Crystal & Symmetry & Theory & DOS within ~0.2 eV of E$_{F}$ [states/eV per atom] \\
\hline
KOsOBr$_{4}$ & C2/m & rev-vdW-DF2 & 0.936 \\